r²SCAN gives Li₂CrO₄·2H₂O (space group P2₁2₁2₁) a ΔHf of -1.63 eV/atom.
r²SCAN gives GaTh (space group Pnma) a ΔHf of -0.60 eV/atom.
r²SCAN gives FeCrNb₂ (space group P4/mmm) a ΔHf of 0.10 eV/atom.
r2SCAN+rVV10 predicts that U₂TlSe₆ (space group Immm) has a ΔHf of -1.15 eV/atom.
r2SCAN+rVV10 predicts that Sc₄Y₂Se₉ (space group P3̄c1) has a ΔHf of -2.00 eV/atom.
r2SCAN+rVV10 gives CeK₂I₆ (space group R3̄) a ΔHf of -1.47 eV/atom.
r2SCAN+rVV10 gives K₃FrS₂ (space group Pmc2₁) a ΔHf of -1.25 eV/atom.
r2SCAN+rVV10 gives C₈H₁₁FeO₅ (space group P2₁/m) a ΔHf of -0.57 eV/atom.
r2SCAN+rVV10 gives Y₃SeBr₇ (space group P3m1) a ΔHf of -2.12 eV/atom.
r2SCAN+rVV10 predicts that ordered Rb₀.₆Na₀.₄I₀.₆Cl₀.₄ (space group I4/mmm) has a ΔHf of -1.82 eV/atom.
r²SCAN gives In₃ZnBa₃ (space group C2/m) a ΔHf of -0.49 eV/atom.
r²SCAN predicts that ZnRbCsF₅ (space group Pmmm) has a ΔHf of -2.55 eV/atom.
r2SCAN+rVV10 predicts that LaAtBr₂ (space group P2₁/m) has a ΔHf of -2.03 eV/atom.
r2SCAN+U gives MoTiNiO₆ (space group P4₂nm) a ΔHf of -2.21 eV/atom.
r²SCAN predicts that Li3Pu3VS8 (space group R-3m) has a ΔHf of -1.73 eV/atom.
r²SCAN predicts that Pt₄Y₃Ba₈O₁₈ (space group Pm3̄m) has a ΔHf of -2.54 eV/atom.
r²SCAN gives Eu₂OCl₃ (space group C2/m) a ΔHf of -2.85 eV/atom.
r2SCAN+rVV10 gives Mo₆AuTe₆ (space group C2) a ΔHf of -0.21 eV/atom.
r²SCAN predicts that Sn₃Ir₂RhLa₃ (space group P6̄2m) has a ΔHf of -0.90 eV/atom.
r²SCAN predicts that LaTiTaIr2 (space group I-4m2) has a ΔHf of -0.80 eV/atom.
r²SCAN predicts that NbCeTlO₅ (space group C2/c) has a ΔHf of -2.75 eV/atom.
r2SCAN+rVV10 predicts that C₃H₅N₅O₆ (space group P1̄) has a ΔHf of -0.21 eV/atom.
r²SCAN predicts that ordered Ba₀.₅Ca₀.₅La (space group P4mm) has a ΔHf of 0.06 eV/atom.
r²SCAN gives FeTiAs (space group P4/nmm) a ΔHf of -0.68 eV/atom.